According to mBEEF, Cu2CrSe4 [C2] (remark: doubtful: it includes the strain energy of another functional's geometry) has an energy relative to the I-42m order of 73.09 meV/atom.
According to r²SCAN+SOC, Cu2CdSiS4 [C2] (remark: doubtful: it includes the strain energy of another functional's geometry) has an energy relative to the I-42m order of 20.01 meV/atom.
At the Stillinger-Weber (force field) level, ordered Cd0.25Hg0.75S [Pmm2] shows an energy relative to the I-42m order of 0.008 meV/atom.
At the HSE06 level, CuGa2Te4 [Aem2] (remark: doubtful: it includes the strain energy of another functional's geometry) shows an energy relative to the I-42m order of 10.38 meV/atom.